First-principles data

r2SCAN+U predicts that RbNaCoO3 [C2/c, #15] has a crystallographic density Dx of 4.24 g/cm3 and a formation energy ΔEcp relative to the most competing phases of 41 meV atom⁻¹.

r2SCAN+U gives α-manganese orthogermanate a total magnetic moment per atom of 0.00 μB/atom.